Formula & Symmetry & Functional & Remark & E$_{form}$ [eV per atom] \\
\hline
NbMoS$_2$Se$_2$ & Cm, monoclinic & rev-vdW-DF2 & - & -0.94 \\
Li$_2$AgGe & Fm$\bar{3}$m, cubic & PBEsol & - & -0.23 \\
MgHfO$_3$ & I4/mcm, tetragonal & LDA & doubtful: it includes the strain energy of another functional's geometry & -3.14 \\
Y3Sc2AlN6 & Cm & PBEsol & - & -1.74 \\
stannite Cu$_2$HgSnSe$_4$ & - & PBEsol & - & -0.26 \\
ScYAlN$_3$ & P3m1, trigonal & PBE & - & -1.44 \\
Ga5P3As2 & R3m & SevenNet-l3i5 (machine-learned potential) & - & -0.39 \\
In$_6$AlN$_7$ & C2/m, monoclinic & r²SCAN+rVV10 & - & -0.15 \\